Computed values

* β-Si3N4 (P63/m), interstitial Rh, charge 0, spin 1/2, about C1 symmetry, nucleus: Rh with 4 N at 2.38 to 2.58 Å and 2 Si at 2.52 to 2.72 Å, part of the defect and with the most spin: PBEsol on HSE06 geometries (remark: transition-metal guests' couplings missed their lab check; the orbital term is left out, and may be large) isotropic ¹⁰³Rh hyperfine coupling a 51.7 MHz, anisotropic ¹⁰³Rh hyperfine constant b (A∥ = a + 2b) -21.0 MHz